DFT results

At the MS0 level, TaSe$_2$ (P2$_1$/c) shows a density of states within about 0.4 eV of the Fermi energy of 0.390 states/eV per atom.

At the r2SCAN meta-GGA level, C$_{24}$H$_{12}$Cl$_4$N$_4$O$_2$S$_8$ (P$\bar{1}$) shows a density of states within about 0.4 eV of the Fermi energy of 0.078 states/eV per atom.

According to MS-PBEl, Ba4SbO6 (R-3c) has a density of states within about 0.4 eV of the Fermi energy of 0.220 states/eV per atom.

At the DFT (PBEsol) level, PdAg$_6$Au$_2$In$_3$ (P3m1) (keeping the PdNi$_6$Au$_2$In$_3$ lattice) shows a density of states within about 0.4 eV of the Fermi energy of 0.247 states/eV per atom.